Br6 Ir1 Ru1 in P-31m, #162, S_Br, 1 in 18 by r²SCAN+rVV10 (remark: doubtful: the average over energy may be far from the value at the Fermi level itself, and can even change the other way) → D(E) averaged from about 0.4 eV below to about 0.4 eV above EF 0.432 states/eV per atom
Ni1 Si2(110) slab in Fm-3m, #225, 7.6 Å film by DFT (PBE) (remark: doubtful: it includes the strain energy of another functional's geometry) → surface energy γ 1.13 J m-2
Li1 Mn1 Pd2(110) slab in Fm-3m, #225, 6.4 Å film by DFT (PBEsol) → net spin moment 1.13 Bohr magnetons per atom
CsCl-type VMn(110) slab, 4.1 Å film by DFT-LDA (remark: doubtful) → work function 4.87 eV
Al5 As1 Ga1 P5 in Pmm2, #25, neutral P_Al (next to 1 As and 3 P), 24-atom cell by HSE06 hybrid DFT → computed largest eigenvalue gap in the neighborhood of the Fermi level 0.861 eV, computed energy gap between occupied and unoccupied states 0.139 eV, largest atomic spin magnetic moment 0.000 μ_B
Ga1 Lu1 O3(11-20) slab in R3c, #161, 10.8 Å film by r2SCAN meta-GGA → avg. NN distance rNN 1.943 Å, slab thickness between the outermost nuclei 9.771 Å, separation of the closest pair of atoms 1.818 Å
Co1 Ni1 Si4 in R-3m, #166, Ge_Si (10-fold site), 1 in 16 by PET-OMAD-S (machine-learned potential) → energy of substitution 0.67 eV
Pt1 Se4 Sn1, freestanding sheet by DFT (PBEsol) → electron affinity χ 4.66 eV
ordered Sn0.25Si0.75(11-20) slab in R3m, #160, 8.1 Å film, hydrogen-capped by DFT (PBE) → ionization potential 4.69 eV
Al1 N6 Sc5(100) slab in C2/m, #12, 13.2 Å film by DFT (PBEsol) → avg. NN distance rNN 2.143 Å, slab thickness between the outermost nuclei 10.91 Å, separation of the closest pair of atoms 2.087 Å
scheelite-type HfSiO4(001) slab in I41/a, #88, 10.5 Å film by HSE06@PBE → electron affinity χ 2.21 eV
Ga4 S2 Se1 Te1 in Cm, #8 by r²SCAN+D3(BJ) → a-axis length 16.18 Å, cell length b 3.756 Å, c 6.482 Å, ρ 4.673 g/cm3, avg. NN distance rNN 2.424 Å, conventional unit cell angle β 97.51 degrees
NaCl-type MgSe(001) slab, 8.2 Å film by DFT-LDA → electron affinity χ 3.76 eV
ordered GeTe0.25S0.75 in R3m, #160 by DFT (PBE) (remark: doubtful) → electron effective mass 0.15 m_0
As1 Li1 O6 Sr3 in R-3c, #167 by PBEsol+D3 → computed E_gap 2.85 eV
Cd1 Mn2 Si1 in P4/mmm, #123 by r2SCAN meta-GGA → D(E) averaged from about 0.4 eV below to about 0.4 eV above EF 0.490 states/eV per atom, spin polarization ratio near the Fermi energy -29.97 %, largest atomic spin magnetic moment 2.715 μ_B
Pd1 Se2 in Pa-3, #205, As_Se, 1 in 16 by r2SCAN meta-GGA (remark: doubtful: it includes the strain energy of another functional's geometry) → energy of substitution -0.30 eV
Hf1 S1 Se1 in Cm, #8 by r²SCAN+D3(BJ) → a-axis length 13.66 Å, cell length b 3.683 Å, c 12.74 Å, ρ 6.754 g/cm3, avg. NN distance rNN 2.571 Å, conventional unit cell angle β 117.3 degrees
L10 PdAu(110) slab, 8.0 Å film by DFT (PBEsol) → avg. NN distance rNN 2.787 Å, slab thickness between the outermost nuclei 6.041 Å, separation of the closest pair of atoms 2.773 Å
Ga1 In1 N6 Sc4 in C2/m, #12, neutral V_Sc (site 2 of 2), 24-atom cell, from the pure elements by SevenNet-0 (machine-learned potential) → E_f 7.97 eV
C2 Mo1 Nb1 in P-3m1, #164 by AM05 (remark: doubtful: it includes the strain energy of another functional's geometry) → formation energy -0.07 eV/atom
wurtzite Si0.5Ge0.5(11-20) slab, 11.9 Å film, hydrogen-capped by MS2 → computed E_gap 1.57 eV [expt.: Si0.5Ge0.5 (alloy, amorphous): optical gap 1.43 eV (film, hydrogenated a-Si,Ge:H, about 50 at.% Ge, magnetron sputtered, Tauc plot)]
NaLiO8Cl2 in Amm2 by PET-OMat-S (machine-learned potential) → atomic volume 13.7 Å³/atom
Ba1 F4 Sn1, freestanding sheet by DFT (PBEsol) → ionization potential 5.60 eV